## a-Ga-Zn-O (cation ratio Ga:Zn = 1:5), Zn atom (bonded to 4 O; 2.49 Å from the defect) at interstitial H (charge +1; as a hydroxyl; nearest metals Zn at 2.4 Å, Zn at 2.5 Å, Zn at 2.5 Å, Zn at 2.6 Å and Zn at 2.6 Å)
LAK on r²SCAN geometries results
remark: such values missed their lab check; a learned potential made the glass; the sign means little, as η is near 1
⁶⁷Zn quadrupole coupling C_Q (eQV_zz/h): -11.5 MHz

## amorphous In-Ga-Zn oxide (In:Ga:Zn = 5:1:6), Zn atom (bonded to 5 O at 1.98 to 2.21 Å), defect-free, quenched sample 5
r²SCAN with semicore states results
remark: such values missed their lab check; a learned potential made the glass
⁶⁷Zn quadrupole coupling C_Q (eQV_zz/h): -18.5 MHz

## a-In-Zn-O (cation ratio In:Zn = 1:2), Zn atom (neighbours O at 1.99, 2.08, 2.11 and 2.20 Å; H at 1.62 Å; nearest metal Zn at 3.05 Å; 1.62 Å from the defect) at an O vacancy holding two H (charge 0; as two H on metals; the missing O was bonded to 1 In and 3 Zn; nearest metals Zn at 1.8 Å, In at 1.8 Å, Zn at 2.2 Å, Zn at 2.7 Å and In at 3.2 Å)
LAK on r²SCAN geometries results
remark: such values missed their lab check; a learned potential made the glass
⁶⁷Zn quadrupole coupling C_Q (eQV_zz/h): -23.0 MHz
electric field gradient asymmetry parameter: 0.75

## a-In-Zn-O (cation ratio In:Zn = 2:1), Zn atom (bonded to 4 O at 1.97 to 2.01 Å), defect-free, melt-quenched sample 6
LAK on r²SCAN geometries results
remark: such values missed their lab check; a learned potential made the glass
⁶⁷Zn quadrupole coupling C_Q (eQV_zz/h): -16.0 MHz